Simulation summary

Formula & Space group & Case & Theory & Remark & Result \\
\hline
the gas-phase abstraction Cu(iPr-amd) + O → Cu(CH3CH(CH2)NC(CH3)NCH(CH3)CH3) + OH & - & iPr-amd: N,N'-diisopropylacetamidinate & PBE0-D3(BJ)//ωB97X-D3(BJ) & the same calculation in ωB97M-V missed its lab check on transition metals' reaction enthalpies & reaction enthalpy ΔH_r (298 K) -47.7 kJ mol⁻¹ \\
diamond cubic silicon & - & (Bi_Si + C_Si) complex, charge 0, spin 1/2, about C3v symmetry, nucleus: Si with 4 Si at 2.35 to 2.36 Å, 3.45 Å from the atom with the most spin, mean of 3 alike & r2SCAN on HSE06 geometries & the isotropic part lacks core polarization & isotropic HFCC of ²⁹Si -11.9 MHz; silicon-29 dipolar hyperfine coupling constant (A∥ − A_iso)/2 -0.86 MHz \\
InGaZnO₄ quenched into the amorphous state at 270 K ps⁻¹ & - & O atom (neighbours Zn at 1.92 Å (which has 4 O), In at 2.08 Å (6 O), In at 2.09 Å (5 O)), defect-free cell from quench 5, reconstructed into a lower-energy geometry, 1 eV spectral smearing, energy scale anchored to the experimental peak of ZnO & LAK with a full core hole on r2SCAN geometries & such values missed their lab check; a learned potential made the glass & O K-edge XANES onset energy at σ = 0.25 Mb 531.39 eV; intensity-weighted mean energy of the O K-edge absorption (528–548 eV) 537.99 eV; position of the 1st of 2 absorption peaks at the O K edge 534.1 eV; E_peak (O K-edge XAS, 2nd of 2 peaks) 536.3 eV \\
hexagonal Ti₂AlC & P6₃/mmc, No. 194 & MAX phase, shear on the (0001) plane in the [1-100] direction, all other stress components relaxed & RPBE & - & Cauchy shear stress at 1.4% shear strain 1.48 GPa; Cauchy shear stress at 3.5% shear strain 3.62 GPa; Cauchy shear stress at 7% shear strain 6.69 GPa; Cauchy shear stress at 8.8% shear strain 7.80 GPa; Cauchy shear stress at 10.5% shear strain 8.52 GPa; Cauchy shear stress at 11.4% shear strain 8.63 GPa \\
cubic scandium trialuminide & Pm-3m, No. 221 & randomly distributed substitutional Sb on Al sites, concentration 4% on the aluminum sublattice, 2.9 per 100 sites overall & GGA-PBEsol & - & shortest Sb–Sb distance 3.16 Å; closest Sb···Sc contact 2.86 Å; closest Sb···Al contact 2.88 Å; shortest Sc–Sc distance 4.05 Å; closest Sc···Al contact 2.81 Å; shortest Al–Al distance 2.75 Å \\
amorphous indium gallium zinc oxide with an atomic ratio of In:Ga:Zn = 2:1:2 & - & O atom (bonded to 3 In and 1 Zn; 3.74 Å from the defect) at an O vacancy (charge 0; the missing O was bonded to 1 In and 3 Zn; nearest metals Zn at 1.5 Å, In at 1.9 Å, Zn at 2.3 Å, Zn at 2.5 Å and Zn at 3.7 Å) & LAK on r2SCAN geometries & such values missed their lab check; a learned potential made the glass & ¹⁷O QCC (C_Q) -2.57 MHz \\
clean In₀.₅Ga₀.₅As(110) surface & - & surface Ga atom (bonded to 3 As, and to Cl of the adsorbate; 0.4 Å below the adsorbate-free surface's top heavy atom) beside reacted SiCl4 (split into Cl3Si (on As) and Cl (on Ga)), adsorbed at a surface density of 0.69 × 10¹⁴ per cm² & PBEsol ΔSCF on r2SCAN+rVV10 geometries & its lab check passed, but had no case like this; the alloy is an ordered stand-in; its calibration, in a metal, may not carry over; other products may be lower & Ga 2p3/2 binding energy (referenced to the vacuum level of the adsorbate-free surface, calibrated to one measured line) 1121.75 eV \\
(101) face of alpha-cristobalite (SiO₂) bearing 4.9 fluorine atoms per square nanometer & - & Sn atom (bonded to 4 N) of intact adsorbed Sn(NMe2)4, adsorbed at a surface density of 0.61 × 10¹⁴ per cm² & r2SCAN on r2SCAN+rVV10 geometries & - & net Bader charge of the tin atom in the ground state 2.06 e; final-state partial charge on Sn from Bader analysis, including the charge of the core hole 2.25 e; core-hole-induced increase in the adsorbate's Bader electron count (overestimates CT) 0.08 \\